When the pre-reactive complex for gas-phase ligand exchange between InF3 and BBr3 to form InBrF2 and BBr2F (multiplicity = 1) is calculated with PBE0-D3(BJ)//ωB97X-D3(BJ) (remark: not checked against measurements), the enthalpy at 298 K with respect to the infinitely separated reactants is -44.1 kJ/mol.
When the reaction Cu(Cp)* + H* → Cu* + CpH* on Al/Cu-terminated θ-CuAl2(101) is calculated with RPBE//rev-vdW-DF2 (remark: this method puts whole depositions too far uphill), the energy change of the surface reaction, each species adsorbed on its own is 0.44 eV.
We ran rev-vdW-DF2 on the reaction Ru(dmpd)2* + O* → Ru(CH3C(CH2)CC(CH2)CH3)(dmpd)* + OH* on Ru(10-11) (dmpd: 2,4-dimethylpentadienyl) (remark: this method missed its lab check) and found that its energy barrier measured from the isolated adsorbed reactants is 0.91 eV.
We ran RPBE//rev-vdW-DF2 on SiH2Cl adsorbed on a silicon-terminated NbSi2(10-12) slab precovered with 6.5 bromine atoms per nm² (A = 1.53 nm²) (remark: the same calculation in rev-vdW-DF2 missed its lab check on clean surfaces; the surface itself rearranges) and found that its formation energy E_f with respect to gaseous SiH4, HCl and H2 is 0.23 eV and its change in adsorbate binding energy from the clean surface (positive = weakened, negative = strengthened) is 1.25 eV.
We ran r²SCAN ΔSCF on r²SCAN+rVV10 geometries on an O atom (in C5HCuF6O2; bonded to C and Cu; one of 2 alike) of the adsorbed product of the step O-H* + Cu(hfac)2 → O-Cu(hfac)* + Hhfac on (101)-oriented α-cristobalite SiO2 with a single-silanol surface concentration of 4.9 × 10¹⁴ cm⁻² (0.61 nm⁻² coverage) (remark: not checked against measurements; the product may have lower forms) and found that its EB(O 1s) − EB(O 1s of O bonded to 2 H in gas-phase H2O) is -1.15 eV, its O 1s initial-state shift vs. O bound to 2 H in H2O(g) is 2.27 eV and its final-state effect on the O 1s core-electron binding energy shift from O bonded to 2 H in gaseous H2O is -3.42 eV.
We ran r²SCAN + transition-state theory with a kT/h prefactor on an O vacancy near the interface of monoclinic HfO2(001) on amorphous SiO2 (0.6 Å into the amorphous SiO2 from interface 2, total charge +1, reaction: H in the O vacancy → the vacancy + H on a nearby anion) (remark: one path at one site in one model; not checked against measurements) and found that its log10 of the ZPE-corrected forward rate constant in s⁻¹ at 125 °C is -21.1 and its log10 of the ZPE-corrected forward rate constant in s⁻¹ at 400 °C is -7.0.
When the recoil ejection of O from the surface of Pt(111), with a quarter layer of O in fcc hollows (2×2) (outward normal impulse on an outermost oxygen atom bound to the surface via 3 platinum neighbors, 1.07 nm² simulation cell at 0 K) is calculated with r²SCAN molecular dynamics (remark: not checked against measurements), the estimated outward kinetic energy of the ejected O atom after a recoil of 4.428 eV is 0.11 eV and the estimated outward kinetic energy of the ejected O atom after a recoil of 6.292 eV is 1.99 eV.
When As on B's site next to C on As's site in cubic BAs (space group F-43m) (charge -1, C3v symmetry, local vibrational mode: the 3rd highest of 4, in a phonon gap) is calculated with r2SCAN meta-GGA (remark: its lab check passed, but had no case like this; the cell may be too small; may depend on the cell's size and k-points), the ν_harm is 412 cm⁻¹ and the vibrational frequency in the harmonic approximation with the defect's C labelled as ¹³C rather than ¹²C is 400 cm⁻¹.
We ran LC-ωPBE-D3(BJ)/SMD//B3LYP-D4 on the aqueous cleavage of the Si-O bond of Si(OSiH3)3-OH (a cluster model of SiO2) by water (helped by H2PO4⁻) (3 further explicit waters, etchant at 1 mol/L, associative path) (remark: this method missed its lab check) and found that its free energy of the pre-reaction complex with respect to the isolated reactants at 25 °C is 14.6 kJ/mol, its G_rel of the 1st TS (forming Si–O bond, 25 °C, zero at separated reactants) is 56.6 kJ/mol, its free energy of intermediate 1 (adduct) at 25 °C with respect to the separated reactants is 50.7 kJ/mol, its Gibbs free energy of the second transition state (H transfer) relative to the separated reactants at 25 °C is 53.1 kJ/mol, its free energy of intermediate 2 (an adduct) with respect to the isolated reactants at 25 °C is 52.6 kJ/mol and its G(INT3, adduct) − G(separated reactants) at 25 °C is 51.7 kJ/mol.
We ran RPBE//rev-vdW-DF2 on SiBr3Cl(ads) → SiBr3(ads) + Cl(ads) on hexagonal MoSi2(10-11) (Si termination) (remark: the surface itself rearranges) and found that its apparent activation energy relative to the gas-phase reactant is 1.48 eV.
We ran r²SCAN on r²SCAN+rVV10 geometries on a Cl atom (bonded to 3 Rh of the surface) of the adsorbed product of the step SiCl4 → SiCl3* + Cl* on pristine rhodium (111) substrate (1.01 nm⁻² coverage) (remark: the product may have lower forms) and found that its ground-state Bader charge of Cl is -0.40 e, its Q_Bader of Cl (final state, incl. core-hole charge) is -0.01 e and its Bader electrons gained by the adsorbate upon core-hole creation (overestimates the charge transfer) is 0.65.
When Li on Zn's site next to W on In's site in InGaZnO4 (space group P2/m) (Ga and Zn ordered in rows, charge +1, spin 1/2, on the In site with 6 O at a mean 2.19 Å, about C1 symmetry, nucleus: O with 1 W at 2.04 Å, 1 Zn at 2.05 Å and 2 In at 2.19 to 2.24 Å, 2.04 Å from the atom with the most spin) is calculated with r²SCAN on HSE06 geometries (remark: sensitive to the k-mesh; in a test radical the isotropic part was over 25% off the all-electron value), the ¹⁷O isotropic hyperfine coupling constant is -12.1 MHz and the axial component of the ¹⁷O hyperfine tensor, (A∥ − A_iso)/2 is -4.41 MHz.